Calculated properties

rhombohedral LaPdAuIn (11-20) surface (space group R3m, rhombohedral), 7.1 Å thick film by optB88-vdW → electronic density of states near the Fermi level (within about 0.2 eV) 0.611 states/eV per atom
tetragonal YRuSb2 (101) surface (space group P4/nmm, tetragonal), 11.8 Å thick film by DFT (LDA) → computed VBM–CBM gap 0.00 eV
orthorhombic CdHg4S2Se3 (100) surface (space group Imm2, orthorhombic), 6.4 Å thick film by DFT-r2SCAN → conduction band minimum below the vacuum level 4.54 eV
zinc blende GaN (space group F-43m, cubic), Mn incorporated on the Ga sublattice, 1/16 substitution by WC → total spin moment ms of the cell 4 μ_B, largest single-site spin moment (m_max) 3.634 μ_B